ordered Sn0.375Si0.625 (space group P-43m, no. 215) by GFN1-xTB (tight binding) => polycrystalline longitudinal sound velocity 5.151 km s⁻¹, v_t (polycrystal) 2.524 km s⁻¹, Debye characteristic temperature from elastic data 286.5 K
gallium germanium telluride, neutral gallium vacancy defect (VGa) in a sheet, supercell of 24 atoms by PBEsol => thickness between the outermost atoms 8.401 Å, average displacement of first-nearest-neighbor atoms away from the defect site -0.115 Å, max. displacement of host atoms 1.431 Å
(110)-oriented B1 rubidium bromide surface, film thickness 9.9 Å by PBE0@PBE => calculated direct gap E_g,dir 5.624 eV; vs measured: bulk RbBr (rocksalt, Fm-3m): band gap = 7.4 eV
(11-20)-oriented As1 Ge1 Mg1 P1 surface (space group R3m, no. 160), film thickness 8.0 Å by PBE+D3 => calculated energy band gap 0.40 eV
gallium monosulfide (space group R-3m, no. 166) by PET-MAD-S 1.6+D3(BJ) (machine-learned potential) => ΔE_f -0.85 eV atom⁻¹; vs measured: GaS (P63/mmc): formation enthalpy = -194.1 kJ/mol (298 K)
(11-20)-oriented C1 Ge1 Si1 Sn1 surface (space group P3m1, no. 156), film thickness 7.4 Å by WC => conduction band minimum below the vacuum level 4.34 eV
(010)-oriented C3 Nb1 Ta2 surface (space group Immm, no. 71), film thickness 6.7 Å by LDA => N(E) within ~0.2 eV of E_F 0.397 states/eV per atom
Al3 As1 P2 (space group P3m1, no. 156), neutral aluminum vacancy defect (VAl) (next to 4 P), pure-element reservoirs, 24-atom supercell by r2SCAN => defect formation energy 5.22 eV
4H-carborundum (space group P63mc, no. 186), silicon-site aluminum (AlSi) (site 1 of 2), 1/16 substitution by LAK (remark: doubtful: it includes the strain energy of another functional's geometry) => substitution energy 1.76 eV
In4Ga2ScAlN8 (space group C2) by PBE (remark: doubtful) => directionally averaged hole effective mass (harmonic mean) 0.460 m_0
ordered Ge0.875Si0.125 (space group Pmn21, no. 31), neutral germanium vacancy defect (VGe) (site 2 of 7), supercell of 32 atoms by PBEsol => average displacement of first-nearest-neighbor atoms away from the defect site -0.275 Å, max. displacement of host atoms 0.451 Å
C1 N4 Ti5 (space group C2/m, no. 12), neutral titanium vacancy defect (VTi) (next to 6 N), pure-element reservoirs, 30-atom supercell by WC (remark: doubtful: it includes the strain energy of another functional's geometry) => defect formation energy 4.02 eV
Hf2W2C3 (space group R-3m), N substituting for C (next to 3 Hf and 3 W), 1 in 12 by PBE => substitution energy -0.64 eV
Al4 Ga1 In1 N6 (space group Cm, no. 8) by PBEsol (remark: doubtful) => directionally averaged hole effective mass (harmonic mean) 0.890 m_0
silver monobromide (space group F-43m, no. 216) by PBEsol => a-axis lattice constant 6.138 Å, mass density 5.394 g cm⁻³, avg. NN distance r_NN 2.658 Å, mean Ag–neighbor distance (4 nearest neighbors) 2.658 Å; vs measured: AgBr (Fm-3m): density = 6.5 g/cm³ (298 K)
ordered Ga0.5Al0.5Sb0.25As0.75 (space group R3m, no. 160) by PBE => calculated energy band gap 0.00 eV
Co1 Ge3 Ni3 Si1 (space group Pm, no. 6) by r2SCAN => a-axis lattice constant 5.230 Å, b lattice parameter 3.371 Å, unit-cell edge length c 5.820 Å
Fe2 O9 Se3 (space group P63/m, no. 176), neutral hydrogen interstitial defect (H_i), supercell of 28 atoms by rSCAN (remark: not the ground state) => net spin magnetic moment per cell 19 μB, maximum local spin moment 4.051 μB
Ga1 In5 Se1 Te5, 2D slab by PBE0@PBE => calculated energy band gap 2.52 eV
(0001)-oriented hexagonal tungsten silicide surface (space group P6222, no. 180), film thickness 8.9 Å by PBE => avg. NN distance r_NN 2.498 Å, z_max − z_min of the slab's atomic positions 6.780 Å, separation of the closest pair of atoms 2.437 Å
alpha-WB (space group I41/amd), (110) surface, 6.6 Å film by PBEsol => work function φ 4.71 eV
ordered Si0.5Ge0.25Sn0.25 (space group R3m, no. 160), neutral interstitial germanium (Ge_i), supercell of 52 atoms by PBE => max. displacement of host atoms 0.105 Å
(110)-oriented B2 MgRh surface, film thickness 8.7 Å by PBE (remark: doubtful: it includes the strain energy of another functional's geometry) => surface formation energy 1.47 J/m²
Sc3AlIn2N6 (space group C2/m) by LDA (remark: doubtful) => directionally averaged hole effective mass (harmonic mean) 0.325 m_0
RuNbO4 (space group Cmmm), (100) surface, 9.7 Å film by SevenNet-0 (machine-learned potential) => surface formation energy 1.10 J/m²
NiAs-type platinum monobismuthide by PBEsol (remark: doubtful) => N(E) within ~0.2 eV of E_F 0.476 states/eV per atom
(111)-oriented body-centered cubic columbium surface, film thickness 6.6 Å by PBEsol (remark: doubtful: it includes the strain energy of another functional's geometry) => surface formation energy 2.69 J/m²; vs measured: Nb (Im-3m): mean surface energy = 2.1 J/m² (high temperature, printed temperature unit doubtful)
(100)-oriented ordered Sc0.75Ga0.25N surface (space group I4/mmm, no. 139), film thickness 11.2 Å by r2SCAN => ionization potential 3.96 eV
In2PAs (space group R3m), (11-20) surface, 10.7 Å film by PET-OMat-S (machine-learned potential) => surface formation energy 0.50 J/m²
B20 rhenium monosilicide, rhenium-site manganese (MnRe), 1/16 substitution by PBEsol => a-axis lattice constant 4.750 Å, mean dopant-site bond length (CN = 13) 2.681 Å, volume change per atom -0.825 %
(100)-oriented ordered Mg0.75Zn0.25O surface (space group I4/mmm, no. 139), film thickness 6.4 Å by PBE => surface formation energy 0.81 J/m²
Al4 Ga2 S3 Se3, 2D slab by LDA => ionization potential 5.94 eV